hydroxylated (101) face of α-cristobalite SiO₂ with 4.9 OH nm⁻² present as single silanols, band of the symmetric C-H stretch of CH3 bonded to N (2 modes per cell) at the reacting site after the step O-HfCl3* + Me2NNH2 → O-HfCl2(NHNMe2)* + HCl (earlier: HfCl4 binds at O-H and loses Cl as HCl), 1.6 nm² cell by r2SCAN+rVV10 (remark: such values missed their lab check in r2SCAN+rVV10; the product may have lower forms) -> lowest harmonic normal-mode frequency within the band 2989 cm-1, harmonic wave number of the uppermost mode in the band 2994 cm-1